DFT results

We ran MN12-SX on zirconium trisulfide in Cmcm, no. 63 (uniaxial strain ∥ [001]: +0.5%) and found that its calculated minimum direct energy gap is 2.050 eV. Experiment gives unstrained ZrS3 (ZrSe3 type, P21/m) a smallest direct gap of 2.57 eV (single crystal, E perpendicular to b, optical absorption).